We ran r2SCAN+D3(BJ) on Br8CdLi3Na3 (C2/m) (remark: doubtful: it includes the strain energy of another functional's geometry) and found that its heat of formation is -1.78 eV/atom.